Within PBEsol, interstitial O solute at the asymmetric Σ17 grain boundary in fluorite-phase CoSi₂ with boundary planes (1 5̄ 5) and (7̄ 1̄ 1) and misorientation angle 61.9° (site ranked 3 of 77 from the most stable by a learned potential, 0.99 solute atoms per nm²) (remark: not checked against measurements; may depend on the cell's size) is found to have a segregation energy relative to the most stable site in bulk CoSi₂ (negative if bound) of -1.39 eV.